* amorphous Ga-Zn-O with Ga:Zn = 5:1, O atom (bonded to 3 Ga; 2.80 Å from the defect) at an O vacancy (charge 0; the missing O was bonded to 2 Ga and 1 Zn; nearest metals Ga at 1.2 Å, Ga at 1.6 Å, Zn at 2.5 Å, Ga at 3.1 Å and Ga at 3.3 Å): r2SCAN meta-GGA (remark: not checked against measurements; a learned potential made the glass; with the core hole its sign may differ) initial-state O 1s core-level shift (CLS) from the mean O binding energy in the defect-free film 0.62 eV, initial-state O 1s core-level binding energy shift relative to the same atom in the defect-free structure -0.04 eV